formula; symmetry; method; remark; mixing enthalpy with respect to P21/m Sb2SSeTe and P21/m Bi2SSeTe [meV per atom]
monoclinic BiSb3S2Se2Te2; Pm; PET-OMat-S (machine-learned potential); doubtful: it includes the strain energy of another functional's geometry; 3.926